DFT results

When a neutral N atom interacting with a neutral Si atom in vacuum (lowest-energy state found, with respect to the isolated atoms) is calculated with scalar-relativistic PBE0 (remark: not checked against measurements; the basis may hold a barely bound electron too tightly), the pair potential V(r) at r = 0.15 Å is 3887.7 eV. When a neutral S atom interacting with a neutral Cd atom in vacuum (lowest-energy state found, with respect to the isolated atoms) is calculated with scalar-relativistic ωB97M-V (remark: not checked against measurements), the pair potential V(r) at r = 2 Å is -0.537 eV and the pair potential V(r) at r = 2.2 Å is -1.106 eV. We ran scalar-relativistic r2SCAN on a neutral Y atom interacting with a neutral Sn atom in vacuum (lowest-energy state found, with respect to the isolated atoms) (remark: not checked against measurements) and found that its pair potential V(r) at r = 1.3 Å is 71.93 eV, its pair potential V(r) at r = 1.4 Å is 49.19 eV, its pair potential V(r) at r = 1.5 Å is 33.43 eV, its pair potential V(r) at r = 1.6 Å is 22.40 eV, its pair potential V(r) at r = 1.8 Å is 9.527 eV and its pair potential V(r) at r = 2 Å is 3.272 eV. When a neutral C atom interacting with a neutral I atom in vacuum (lowest-energy state found, with respect to the isolated atoms) is calculated with scalar-relativistic PBE0 (remark: not checked against measurements), the pair potential V(r) at r = 1.1 Å is 41.17 eV, the pair potential V(r) at r = 1.2 Å is 24.81 eV, the pair potential V(r) at r = 1.3 Å is 14.04 eV, the pair potential V(r) at r = 1.4 Å is 7.094 eV, the pair potential V(r) at r = 1.5 Å is 2.703 eV and the pair potential V(r) at r = 1.6 Å is -0.008 eV. We ran scalar-relativistic ωB97M-V on a neutral Fe atom interacting with a neutral Ga atom in vacuum (lowest-energy state found, with respect to the isolated atoms) (remark: not checked against measurements) and found that its pair potential V(r) at r = 0.6 Å is 678.8 eV, its pair potential V(r) at r = 0.7 Å is 401.2 eV, its pair potential V(r) at r = 0.8 Å is 246.7 eV, its pair potential V(r) at r = 0.9 Å is 151.8 eV, its pair potential V(r) at r = 1 Å is 93.89 eV and its pair potential V(r) at r = 1.1 Å is 59.07 eV. When the Na–Na pair (neutral atoms, isolated) (lowest-energy state found, with respect to the isolated atoms) is calculated with scalar-relativistic LDA (remark: not checked against measurements), the pair potential V(r) at r = 1.4 Å is 5.144 eV, the pair potential V(r) at r = 1.5 Å is 3.385 eV, the pair potential V(r) at r = 1.6 Å is 2.244 eV, the pair potential V(r) at r = 1.8 Å is 0.914 eV, the pair potential V(r) at r = 2 Å is 0.174 eV and the pair potential V(r) at r = 2.2 Å is -0.293 eV. We ran scalar-relativistic LDA on a neutral Be atom interacting with a neutral Ne atom in vacuum (lowest-energy state found, with respect to the isolated atoms) (remark: not checked against measurements) and found that its pair potential V(r) at r = 0.05 Å is 8352.5 eV, its pair potential V(r) at r = 0.07 Å is 5363.9 eV, its pair potential V(r) at r = 0.1 Å is 3232.5 eV, its pair potential V(r) at r = 0.125 Å is 2286.6 eV, its pair potential V(r) at r = 0.15 Å is 1684.7 eV and its pair potential V(r) at r = 0.2 Å is 993.0 eV. We ran scalar-relativistic PBE0 on a neutral Al atom interacting with a neutral Nb atom in vacuum (lowest-energy state found, with respect to the isolated atoms) (remark: not checked against measurements) and found that its pair potential V(r) at r = 1.1 Å is 68.03 eV, its pair potential V(r) at r = 1.2 Å is 44.11 eV, its pair potential V(r) at r = 1.3 Å is 28.69 eV, its pair potential V(r) at r = 1.4 Å is 18.84 eV, its pair potential V(r) at r = 1.5 Å is 12.20 eV and its pair potential V(r) at r = 1.6 Å is 7.697 eV. We ran scalar-relativistic CCSD(T) on a neutral O atom interacting with a neutral Ne atom in vacuum (lowest-energy state found, with respect to the isolated atoms) (remark: not checked against measurements) and found that its pair potential V(r) at r = 1.3 Å is 4.906 eV, its pair potential V(r) at r = 1.4 Å is 3.887 eV, its pair potential V(r) at r = 1.5 Å is 3.262 eV, its pair potential V(r) at r = 1.6 Å is 2.138 eV, its pair potential V(r) at r = 1.8 Å is 0.904 eV and its pair potential V(r) at r = 2 Å is 0.369 eV. When a neutral Cr atom interacting with a neutral Pt atom in vacuum (lowest-energy state found, with respect to the isolated atoms) is calculated with scalar-relativistic MP2 (remark: not checked against measurements; lacks spin-orbit coupling, which matters here), the pair potential V(r) at r = 1 Å is 141.7 eV, the pair potential V(r) at r = 1.1 Å is 84.87 eV, the pair potential V(r) at r = 1.2 Å is 50.27 eV, the pair potential V(r) at r = 1.3 Å is 29.04 eV and the pair potential V(r) at r = 1.6 Å is 4.240 eV. We ran scalar-relativistic r2SCAN on a neutral K atom interacting with a neutral Cd atom in vacuum (lowest-energy state found, with respect to the isolated atoms) (remark: not checked against measurements) and found that its pair potential V(r) at r = 0.25 Å is 9512.0 eV, its pair potential V(r) at r = 0.3 Å is 6351.7 eV, its pair potential V(r) at r = 0.35 Å is 4297.5 eV, its pair potential V(r) at r = 0.4 Å is 3010.8 eV, its pair potential V(r) at r = 0.45 Å is 2181.3 eV and its pair potential V(r) at r = 0.5 Å is 1622.4 eV. We ran scalar-relativistic MP2 on an isolated pair of neutral Cl and Ca atoms (lowest electronic state found, relative to the separate atoms) (remark: not checked against measurements) and found that its pair potential V(r) at r = 1.8 Å is 0.443 eV and its pair potential V(r) at r = 2 Å is -2.619 eV. We ran scalar-relativistic Hartree-Fock on a neutral Ni atom interacting with a neutral Zr atom in vacuum (lowest-energy state found, with respect to the isolated atoms) (remark: not checked against measurements) and found that its pair potential V(r) at r = 0.25 Å is 11334.5 eV, its pair potential V(r) at r = 0.3 Å is 7334.5 eV, its pair potential V(r) at r = 0.35 Å is 4893.9 eV, its pair potential V(r) at r = 0.4 Å is 3416.8 eV, its pair potential V(r) at r = 0.45 Å is 2438.4 eV and its pair potential V(r) at r = 0.5 Å is 1777.5 eV. We ran scalar-relativistic LDA on a neutral Sr atom interacting with a neutral Rh atom in vacuum (lowest-energy state found, with respect to the isolated atoms) (remark: not checked against measurements) and found that its pair potential V(r) at r = 0.7 Å is 833.7 eV, its pair potential V(r) at r = 0.8 Å is 507.1 eV, its pair potential V(r) at r = 0.9 Å is 304.7 eV, its pair potential V(r) at r = 1 Å is 183.0 eV, its pair potential V(r) at r = 1.1 Å is 110.6 eV and its pair potential V(r) at r = 1.2 Å is 66.79 eV. When a neutral Rh atom interacting with a neutral Os atom in vacuum (lowest-energy state found, with respect to the isolated atoms) is calculated with scalar-relativistic ωB97M-V (remark: not checked against measurements; lacks spin-orbit coupling, which matters here), the pair potential V(r) at r = 1.8 Å is 1.127 eV, the pair potential V(r) at r = 2 Å is -1.599 eV and the pair potential V(r) at r = 2.2 Å is -2.416 eV. We ran scalar-relativistic LDA on a neutral Ru atom interacting with a neutral I atom in vacuum (lowest-energy state found, with respect to the isolated atoms) (remark: not checked against measurements) and found that its pair potential V(r) at r = 0.35 Å is 8813.0 eV, its pair potential V(r) at r = 0.4 Å is 6076.7 eV, its pair potential V(r) at r = 0.45 Å is 4387.0 eV, its pair potential V(r) at r = 0.5 Å is 3263.1 eV, its pair potential V(r) at r = 0.6 Å is 1859.3 eV and its pair potential V(r) at r = 0.7 Å is 1069.7 eV. When an isolated pair of neutral S and La atoms (lowest electronic state found, relative to the separate atoms) is calculated with scalar-relativistic CCSD(T) (remark: not checked against measurements), the pair potential V(r) at r = 0.4 Å is 2899.3 eV, the pair potential V(r) at r = 0.45 Å is 2106.4 eV, the pair potential V(r) at r = 0.5 Å is 1576.3 eV, the pair potential V(r) at r = 0.6 Å is 913.5 eV, the pair potential V(r) at r = 0.7 Å is 549.9 eV and the pair potential V(r) at r = 0.8 Å is 355.1 eV. We ran scalar-relativistic ωB97M-V on an isolated pair of neutral Kr and In atoms (lowest electronic state found, relative to the separate atoms) (remark: not checked against measurements) and found that its pair potential V(r) at r = 3.5 Å is -0.018 eV. When an isolated pair of neutral Ti and Cd atoms (lowest electronic state found, relative to the separate atoms) is calculated with scalar-relativistic PBE0 (remark: not checked against measurements; the basis may hold a barely bound electron too tightly), the pair potential V(r) at r = 0.25 Å is 10808.0 eV. We ran scalar-relativistic r2SCAN on a neutral Sc atom interacting with a neutral In atom in vacuum (lowest-energy state found, with respect to the isolated atoms) (remark: not checked against measurements) and found that its pair potential V(r) at r = 1.3 Å is 46.89 eV, its pair potential V(r) at r = 1.4 Å is 31.94 eV, its pair potential V(r) at r = 1.5 Å is 21.81 eV, its pair potential V(r) at r = 1.6 Å is 14.87 eV, its pair potential V(r) at r = 1.8 Å is 6.590 eV and its pair potential V(r) at r = 2 Å is 2.526 eV. When a neutral Li atom interacting with a neutral Hg atom in vacuum (lowest-energy state found, with respect to the isolated atoms) is calculated with scalar-relativistic Hartree-Fock (remark: not checked against measurements), the pair potential V(r) at r = 0.125 Å is 9861.0 eV, the pair potential V(r) at r = 0.15 Å is 6997.2 eV, the pair potential V(r) at r = 0.2 Å is 3877.4 eV, the pair potential V(r) at r = 0.25 Å is 2388.7 eV, the pair potential V(r) at r = 0.3 Å is 1580.4 eV and the pair potential V(r) at r = 0.35 Å is 1087.2 eV. When a neutral Te atom interacting with a neutral Tl atom in vacuum (lowest-energy state found, with respect to the isolated atoms) is calculated with scalar-relativistic CCSD(T) (remark: not checked against measurements; lacks spin-orbit coupling, which matters here), the pair potential V(r) at r = 1.2 Å is 150.4 eV, the pair potential V(r) at r = 1.3 Å is 97.32 eV, the pair potential V(r) at r = 1.4 Å is 63.37 eV, the pair potential V(r) at r = 1.5 Å is 41.30 eV, the pair potential V(r) at r = 1.6 Å is 26.71 eV and the pair potential V(r) at r = 1.8 Å is 10.37 eV. When a neutral F atom interacting with a neutral Ne atom in vacuum (lowest-energy state found, with respect to the isolated atoms) is calculated with scalar-relativistic MP2 (remark: not checked against measurements), the pair potential V(r) at r = 0.07 Å is 11653.9 eV, the pair potential V(r) at r = 0.1 Å is 6914.5 eV, the pair potential V(r) at r = 0.125 Å is 4847.7 eV, the pair potential V(r) at r = 0.15 Å is 3570.3 eV, the pair potential V(r) at r = 0.2 Å is 2156.9 eV and the pair potential V(r) at r = 0.25 Å is 1413.9 eV. We ran scalar-relativistic PBE0 on a neutral Te atom interacting with a neutral Pb atom in vacuum (lowest-energy state found, with respect to the isolated atoms) (remark: not checked against measurements) and found that its pair potential V(r) at r = 0.4 Å is 9102.5 eV, its pair potential V(r) at r = 0.45 Å is 6400.6 eV, its pair potential V(r) at r = 0.5 Å is 4660.4 eV, its pair potential V(r) at r = 0.6 Å is 2629.0 eV, its pair potential V(r) at r = 0.7 Å is 1533.2 eV and its pair potential V(r) at r = 0.8 Å is 934.4 eV. We ran scalar-relativistic CCSD(T) on a neutral F atom interacting with a neutral Rh atom in vacuum (lowest-energy state found, with respect to the isolated atoms) (remark: not checked against measurements) and found that its pair potential V(r) at r = 0.7 Å is 239.0 eV, its pair potential V(r) at r = 0.8 Å is 139.2 eV, its pair potential V(r) at r = 0.9 Å is 83.42 eV, its pair potential V(r) at r = 1 Å is 49.87 eV, its pair potential V(r) at r = 1.1 Å is 28.83 eV and its pair potential V(r) at r = 1.2 Å is 15.58 eV. When an isolated pair of neutral P and Y atoms (lowest electronic state found, relative to the separate atoms) is calculated with scalar-relativistic LDA (remark: not checked against measurements), the pair potential V(r) at r = 0.5 Å is 1147.6 eV, the pair potential V(r) at r = 0.6 Å is 645.8 eV, the pair potential V(r) at r = 0.7 Å is 397.4 eV, the pair potential V(r) at r = 0.8 Å is 260.9 eV, the pair potential V(r) at r = 0.9 Å is 172.9 eV and the pair potential V(r) at r = 1 Å is 113.5 eV. When a neutral Ga atom interacting with a neutral Pb atom in vacuum (lowest-energy state found, with respect to the isolated atoms) is calculated with scalar-relativistic Hartree-Fock (remark: not checked against measurements), the pair potential V(r) at r = 0.35 Å is 8820.5 eV, the pair potential V(r) at r = 0.4 Å is 6079.7 eV, the pair potential V(r) at r = 0.45 Å is 4305.4 eV, the pair potential V(r) at r = 0.5 Å is 3080.5 eV, the pair potential V(r) at r = 0.6 Å is 1626.8 eV and the pair potential V(r) at r = 0.7 Å is 924.5 eV. When a neutral N atom interacting with a neutral K atom in vacuum (lowest-energy state found, with respect to the isolated atoms) is calculated with scalar-relativistic CCSD(T) (remark: not checked against measurements), the pair potential V(r) at r = 1.4 Å is 4.829 eV, the pair potential V(r) at r = 1.5 Å is 3.524 eV, the pair potential V(r) at r = 1.6 Å is 2.599 eV, the pair potential V(r) at r = 1.8 Å is 0.986 eV, the pair potential V(r) at r = 2 Å is -0.221 eV and the pair potential V(r) at r = 2.2 Å is -0.686 eV. When an isolated pair of neutral K and Co atoms (lowest electronic state found, relative to the separate atoms) is calculated with scalar-relativistic r2SCAN (remark: not checked against measurements), the pair potential V(r) at r = 0.2 Å is 9680.5 eV, the pair potential V(r) at r = 0.25 Å is 6023.5 eV, the pair potential V(r) at r = 0.3 Å is 3886.3 eV, the pair potential V(r) at r = 0.35 Å is 2600.7 eV, the pair potential V(r) at r = 0.4 Å is 1813.0 eV and the pair potential V(r) at r = 0.45 Å is 1314.6 eV. We ran scalar-relativistic Hartree-Fock on a neutral Ni atom interacting with a neutral La atom in vacuum (lowest-energy state found, with respect to the isolated atoms) (remark: not checked against measurements) and found that its pair potential V(r) at r = 1.3 Å is 37.09 eV, its pair potential V(r) at r = 1.4 Å is 24.20 eV, its pair potential V(r) at r = 1.5 Å is 16.19 eV, its pair potential V(r) at r = 1.6 Å is 11.30 eV, its pair potential V(r) at r = 1.8 Å is 6.770 eV and its pair potential V(r) at r = 2 Å is 4.276 eV. We ran scalar-relativistic MP2 on a neutral Ti atom interacting with a neutral Bi atom in vacuum (lowest-energy state found, with respect to the isolated atoms) (remark: not checked against measurements) and found that its pair potential V(r) at r = 1 Å is 199.7 eV. We ran scalar-relativistic LDA on a neutral V atom interacting with a neutral Ba atom in vacuum (lowest-energy state found, with respect to the isolated atoms) (remark: not checked against measurements) and found that its pair potential V(r) at r = 1.3 Å is 44.35 eV, its pair potential V(r) at r = 1.4 Å is 28.38 eV, its pair potential V(r) at r = 1.5 Å is 17.84 eV, its pair potential V(r) at r = 1.6 Å is 10.84 eV, its pair potential V(r) at r = 1.8 Å is 3.257 eV and its pair potential V(r) at r = 2 Å is 0.038 eV.